Mn$_2$Ni$_2$PdCu [I4/mmm] | N12 (remark: doubtful: it includes the strain energy of another functional's geometry) | energy of mixing from Mn2Pd3Cu and Mn2Ni3Cu in the P4/mmm structure: 32.89 meV/atom
Ta$_4$NiAl [P4/mcc], Ga-for-Al substitution, sublattice concentration 1/4 | PBEsol+DMFT | largest lasting moment of a d shell in the paramagnet: 0.050 μB | largest instantaneous moment of a d shell: 1.089 μB
Ir$_4$Rh$_6$Ni$_3$Pt [P1] | HSE | density of states within about 0.4 eV of the Fermi level: 0.899 states/eV per atom | energy of mixing from Ir2Rh3Pt2 and Ir2Rh3Ni2 in the C2/m structure: -0.717 meV/atom
NbSnS$_2$Se$_2$ [P$\bar{3}$m1] | r²SCAN+rVV10 | lattice constant a: 3.586 Å | lattice constant c: 12.13 Å
SiGe [P1], neutral vacant Ge site (site 2 of 7), 28-atom supercell | GGA-PBEsol (remark: doubtful: a label or description may not fit the structure that was computed) | computed gap between filled and empty levels: 0.000 eV
Co$_4$Ni$_8$Cu [C2/m] | GGA-PBEsol | lowest optical phonon at the zone centre (negative if imaginary): 98.89 cm⁻¹
Zr$_8$Pt$_2$In$_3$Ga$_3$ [I4/mmm] | r²SCAN (remark: doubtful: the cells may differ in a second way, such as a distortion that only some of them made, so their differences needn't come from the stated change) | density of states within about 0.4 eV of the Fermi level: 0.632 states/eV per atom | energy of mixing from Zr4PtIn3 and Zr4PtGa3 in the P4/mmm structure: 25.22 meV/atom
Mg$_2$Ga [P31c], Si-for-Ga substitution (9-fold site), sublattice concentration 1/18 | HSE (remark: doubtful: the cells may differ in a second way, such as a distortion that only some of them made, so their differences needn't come from the stated change) | density of states within about 0.4 eV of the Fermi level: 0.259 states/eV per atom
BeAl2SiN4 [I-42m], Ga substituting for Al, 1 in 16 | GGA-PBEsol | substitution energy: 1.77 eV
TaNb$_2$Mo$_3$ [Pmma], (001) surface, t$_{film}$ = 9.6 Å | HSE12s+SOC (remark: doubtful: it includes the strain energy of another functional's geometry) | surface energy: 3.57 J/m2
PdNi3Ga3Al [R3], neutral Al vacancy, 32-atom cell, from the pure elements | r²SCAN+rVV10 | formation energy: 3.00 eV
V3Sn [P4/mmm], neutral V vacancy (site 1 of 2), 32-atom cell | GGA-PBEsol | density of states within about 0.4 eV of the Fermi level: 1.002 states/eV per atom
ZrSn$_4$S$_2$Se$_8$ [P3m1], P-for-Se substitution (site 5 of 8), sublattice concentration 1/24 | rVV10 (remark: doubtful) | net spin moment of the cell: 0.352 μB | largest spin moment on one atom: 0.059 μB
CoNi [C2/m], (001) surface, 3.8 Å film | GGA-PBEsol | mean distance to the nearest neighbour: 2.368 Å | distance between the film's outermost nuclei: 2.087 Å | shortest distance between two atoms: 2.345 Å
MnPd$_2$Ga, thin film exposing the (100) face, ~8 Å thick ({110} of the parent tetragonal lattice), outermost Ga replaced by Cd | HSE | largest spin moment on one atom: 4.507 μB
LaPdNi4 [Cmmm] | WC | density of states within about 0.4 eV of the Fermi level: 1.261 states/eV per atom | spin polarisation near the Fermi level: -29.13 % | largest spin moment on one atom: 0.318 μB